Simulation summary

When Pd grain-boundary diffusion in fcc Rh along the Σ5 (310)[001] symmetric tilt boundary is calculated with DFT-r2SCAN (remark: this method missed its lab check), the migration barrier of the pair of substitutional Pd and a vacancy on Rh sites (along [001]) is 1.15 eV and the migration barrier of the pair of substitutional Pd and a vacancy on Rh sites (along [1-30]) is 1.16 eV.